First-principles data

[r2SCAN] V_N near the HfO₂/GaN(0001) interface, 6.2 Å into the GaN from interface 2, the N face, (000-1), of GaN against HfO2, total charge +2, reaction: H in the N vacancy → the vacancy + H on a nearby anion (remark: one path at one site in one model; an end point may not be fully relaxed; the products have a lower arrangement; not checked against measurements): reaction energy (final less initial state) = 1.40 eV
[r2SCAN] oxygen vacancy near the a-La₂O₃/a-HfO₂ interface, 5.4 Å into the amorphous HfO2 from interface 1, total charge +1, reaction: H in the O vacancy → the vacancy + H on a nearby anion (remark: one path at one site in one model; not checked against measurements): reaction energy (final less initial state) = 2.77 eV
[HISS] an N dangling bond (backed by three Ga) near the interface of Al2SiO5 on GaN(0001), 1.1 Å into the GaN from interface 2, the N face, (000-1), of GaN against Al2SiO5, total charge +1, reaction: among the atoms of N-H + H on an anion, a step that breaks N-H and O-H and forms N-H and O-H (remark: one path at one site in one model; the reactants have a lower arrangement; not checked against measurements): reaction energy (final less initial state) = 0.00 eV
[HSE06] near-interface O vacancy in the nitrided SiO₂/4H-SiC system on the polar (0001) and (000-1) faces, 0.6 Å into the amorphous SiO2 from interface 2, the C face, (000-1), of 4H-SiC against nitrided SiO2, total charge +1, reaction: among the atoms of Si-H-C, a step that breaks C-H and forms C-Si and O-H (remark: one path at one site in one model; the products have a lower arrangement; not checked against measurements): reaction energy (final less initial state) = -0.62 eV
[r2SCAN+rVV10] O vacancy near the a-Al₂O₃/monolayer-MoS₂ interface, 6.2 Å into the amorphous Al2O3 from interface 1, total charge 0, reaction: the O vacancy + H2 → 2 H on its cations (remark: one path at one site in one model; may include a change elsewhere in the stack; the H2 is bound to the site; not checked against measurements): reaction energy (final less initial state) = -2.80 eV
[HSE06] regular Si-O bond near the interface of nitrided SiO2 on Si0.75Ge0.25(110) strained to Si, 0.0 Å into the amorphous SiO2 from interface 1, total charge 0, reaction: among the atoms of Si-O + H2, a step that breaks H-H and forms Si-H and O-H (remark: one path at one site in one model; not checked against measurements): reaction energy (final less initial state) = 1.15 eV
[r2SCAN+rVV10] regular Si-O bond adjacent to the SiO₂/Si(001) interface, 0.7 Å into the amorphous SiO2 from interface 1, total charge 0, reaction: among the atoms of Si-O + HF, a step that breaks F-H and forms Si-F and O-H (remark: one path at one site in one model; the reactants have a lower arrangement; not checked against measurements): reaction energy (final less initial state) = 0.55 eV